Simulation summary

According to MS-PBEl, rhombohedral Sr2PtAl (#160) has a ΔHf of -0.63 eV per atom.